crystal & symmetry & case & theory & remark & ¹⁷O hyperfine coupling (A$_{xx}$ + A$_{yy}$ + A$_{zz}$)/3 [MHz] & axial component of the ¹⁷O hyperfine tensor, (A∥ − A$_{iso}$)/2 [MHz] \\
\hline
α-Al2O3 & R-3c & Hf on Al's site next to Zr on Al's site, charge -1, spin 1/2, about C1 symmetry, nucleus: O with 2 Al at 1.74 to 1.84 Å, 1 Hf at 2.07 Å and 1 Zr at 2.14 Å, 2.14 Å from the atom with the most spin & r2SCAN on HSE06 geometries & in a test radical the isotropic part was over 25% off the all-electron value & -3.11 & -3.79 \\
monoclinic HfO2 & P21/c & In on Hf's site next to N on O's site, charge +3, spin 1/2, on the O site with 3 Hf at a mean 2.08 Å, about C1 symmetry, nucleus: O with 4 Hf at 2.11 to 2.26 Å, 2.52 Å from the atom with the most spin & r2SCAN on HSE06 geometries & in a test radical the isotropic part was over 25% off the all-electron value & -10.7 & -3.61 \\